Simulation summary

| Formula | Symmetry | Case | Functional | Mean distance to the closest neighbouring atom [angstrom] | Slab thickness d between the centres of the outermost atoms [angstrom] | Minimum interatomic distance [angstrom] |
|---|---|---|---|---|---|---|
| In2Al2S5O (100) | C2, monoclinic | 4.5 Å film | PBEsol | 2.265 | 3.278 | 1.941 |